First-principles data

Compound; Case; Method; Remark; ΔH_298 with respect to the isolated reactants [kJ mol⁻¹]
CoI(CO)3···SiH2ICH2CHCH2 product complex formed by gas-phase ligand exchange between Co(CH2CHCH2)(CO)3 and SiH2I2; spin multiplicity 1; PBE0-D3(BJ)//ωB97X-D3(BJ); not checked against measurements; -33.0